Calculated properties

compound  case  theory  remark  lower limit of log10 of the uptake rate on oxidised Cu over that on SiO2 (150 °C)  lower limit of log10 of the uptake rate on oxidised Cu over that on SiO2 (250 °C)  lower limit of log10 of the uptake rate on oxidised Cu over that on SiO2 (350 °C)  upper limit of log10 of the uptake rate on oxidised Cu over that on SiO2 (150 °C)  upper limit of log10 of the uptake rate on oxidised Cu over that on SiO2 (250 °C)  upper limit of log10 of the uptake rate on oxidised Cu over that on SiO2 (350 °C)
Cu2O(100) with 5.6 bridging OH per nm² (a model of copper's native oxide) versus amorphous SiO2 with 4.1 OH per nm²  initial uptake of HfCl4 after the inhibitor ethanol (100 Pa; a layer with a one-molecule gap in each cell wherever it stays), precursor at 10 Pa  transition-state theory on rev-vdW-DF2//r²SCAN+rVV10 (no better than guessing on published processes)  this method missed its lab check on sticking probabilities; first steps on ideal surfaces, not a film's selectivity; one patch of a glass that a learned potential made; the limits are for a further step that takes 1 s or no time; the slab has a lower form; this approach missed its lab check on selectivity; uptake on oxidised Cu may be too low  -6.0  -5.3  -4.5  -0.3  -0.5  -0.5